Simulation summary

According to PBEsol on HSE06 geometries, a vacancy of Ga next to interstitial H in zinc-blende GaAs in F-43m (charge 0, spin 1, about Cs symmetry, nucleus: As with 3 Ga at 2.44 to 2.47 Å, 3.68 Å from the atom with the most spin) (remark: the ground state is unsure; not a gapped ground state in this method; rough, as it's sensitive to the k-mesh) has a quadrupole coupling constant e²qQ/h of ⁷⁵As of 25.1 MHz.